DFT results

## gaseous YI2(OH)⁻, doublet, anion of: hydroxodiiodoyttrium
ωB97X-D3(BJ) results
Y-I distance (center to ligand): 2.876 Å
Y-O distance: 2.017 Å
I-Y-I angle: 115 degrees
smallest I-Y-O angle: 112 degrees
largest I-Y-O angle: 113 degrees